DFT results

crystal; space group; case; functional; volume per atom [Å^3/atom]
GaSrGeH; P3m1; +2% biaxial strain in the (0001) plane; MS2; 19.7